First-principles data

HSE06 gives a sheet of AuSb2S2 a work function Φ of 4.56 eV. HISS+SOC gives a (001)-cut slab of InAuLa (thickness ≈ 12 Å, indices referred to the ordered cell) a work function Φ of 3.10 eV. r2SCAN predicts that the (100) surface of Nb8Au in I4/mmm (9.7 Å film) has a work function Φ of 3.79 eV. PBEsol gives the (100) surface of ZnRh3Hf4 in I4/mmm (thickness t = 4.6 Å) a work function Φ of 4.02 eV.